Simulation summary

Fe2Ga8AlIn (space group I4/m) by vdW-DF2 (remark: doubtful: the cell and its end members may not have kept one structure) → enthalpy of mixing ΔH_mix from the I4/mcm end members FeGa4Al and FeGa4In 1.484 meV/atom